Simulation summary

Calculations on the recoil ejection of OH from the surface of hydroxylated α-Al2O3(0001), with 15.3 bridging OH per nm² (1.37 nm² cell, 0 K, one simulation of a 8.56 eV kick along the outward normal to the whole OH unit, which is anchored by 2 O-Al bonds and whose O sits 0.86 Å below the top atom) with r2SCAN molecular dynamics (remark: the fragment may still share charge with the slab where its flight was stopped) yield a height gain of the OH after 5.57 fs of 0.54 Å, a height gain of the OH after 11.6 fs of 1.07 Å, a height gain of the OH after 17.11 fs of 1.51 Å, a height gain of the OH after 24.38 fs of 2.03 Å, a height gain of the OH after 32.21 fs of 2.55 Å and a height gain of the OH after 39.7 fs of 3.01 Å.